Simulation summary

Al₃Hf₃Mn₂Rh in P-62m
functional: PBEsol
K0: 129 GPa

FeNiO₈Sb₂ in Cmmm
functional: r²SCAN
remark: doubtful
net magnetization: 0.4 Bohr magnetons per atom

CrTe₂, isolated sheet
functional: LDA
electron work function: 5.1 eV

CuRu₂Ti₃ in P-3m1
functional: LDA
remark: doubtful: it includes the strain energy of another functional's geometry
formation energy per atom: -0.5 eV/atom

NiRu₉ in P-6m2
functional: PET-OMat-S (machine-learned potential)
atomic volume: 14 A^3/atom

CdO₄Se in Cmcm
functional: PBEsol
Hill shear modulus: 22.83 GPa
Hill-averaged Young's modulus: 59.62 GPa
Poisson's ratio (Hill): 0.306
polycrystalline longitudinal sound velocity: 4.068 km/s
polycrystalline shear wave velocity: 2.152 km/s

1T-S₂V in P-3m1, 1.5 GPa
functional: vdW-DF-cx
DOS within ~0.2 eV of EF: 0.718 states/eV per atom
average electron speed at the Fermi level: 3.207 10⁵ m/s

AlInN₂ in P3m1
functional: LDA
formation energy per atom: -0.9 eV/atom

Ge₇Si₄Sn₃ in R3m, ordered R3m structure with 43% unlike-atom pairs
functional: AM05
atomic volume: 25 A^3/atom

As₃GaIn₅Sb₃ in Pmm2
functional: r²SCAN
largest Sb–ligand distance in the first coordination shell: 2.835 Å

Ga₄LuNi₂Sc in Amm2
functional: WC
DOS within ~0.2 eV of EF: 0.375 states/eV per atom

Mo₃RuV₄ in P4/mmm
functional: r²SCAN
remark: doubtful: two programs disagree under PBEsol
refractive index n (λ = 589 nm): 3.774
extinction coefficient at 589 nm: 4.114
extinction coefficient at 193 nm: 2.901

CoFeTaTi in F-43m, (001) plane strained biaxially by -1%
functional: r²SCAN
DOS within ~0.2 eV of EF: 0.604 states/eV per atom
average electron speed at the Fermi level: 3.370 10⁵ m/s
spin polarization ratio near the Fermi energy: 61.48 %
largest on-site spin moment: 1.403 μ_B
orbital contribution to the magnetic moment of the most magnetic element: 0.063 μ_B
strain energy Es: 2.830 meV atom⁻¹

Zr2RhNiCu2In2 in P-4m2
functional: AM05
remark: doubtful: it includes the strain energy of another functional's geometry
formation energy per atom: -0.4 eV/atom

Cr₆Fe₇ in R-3m, (0001) plane strained biaxially by +1%
functional: MEAM (force field)
atomic volume: 12 A^3/atom

ClO₄Sb₂Sc in P4/mmm
functional: r²SCAN
formation energy per atom: -2.2 eV/atom